DFT results

* As2HfIr2Zr in Pm: DFT (r2SCAN) m_h* along b 0.43 m_e, hole effective mass along a direction 7° from [101] 0.45 m_e, hole effective mass along a direction 17° from [10−1] 0.48 m_e
* barium cobalt orthosilicate in P6_3: r2SCAN+U V_zz(Co) 3.36 ×10²¹ V/m², EFG asymmetry (Co) 0.47, absolute value of eQV_zz/h at the cobalt nucleus 34.1 MHz, position of the highest-frequency peak in the cobalt NQR spectrum 7.14 MHz, V_zz(Si) 0.68 ×10²¹ V/m², EFG asymmetry (Si) 0.78
* IrPt4 in I4/m: DFT (r2SCAN) interband contribution to ε_2 at 3 eV 12, interband contribution to ε_2 at 5 eV 4.4
* CaInMgSc in F-43m: DFT (r2SCAN) plasma frequency ω_p 2.76 eV, RMS Fermi velocity 3.72 ×10⁵ m/s, ρ_0 × λ 25.7 ×10⁻¹⁶ Ω m²
* HfN4Y2Zr in P2/m: hybrid DFT (HSE06) calculated energy band gap 0.00 eV
* Cu2KLiSe2 in P-3m1: DFT (r2SCAN) average electron effective mass 0.15 m_e
* C10H10BrClN2OS in P-1: r2SCAN+rVV10 shifted to the HSE06 gap principal refractive index at 589 nm (33° from b) 1.62, refractive index at 589 nm in a direction 35° from the a axis 1.98, n at 589 nm along the indicatrix axis 16° from the crystallographic c axis 2.16
* Br6NaReTl in P-31c: r2SCAN+rVV10 cell volume per atom 32.6 Å^3/atom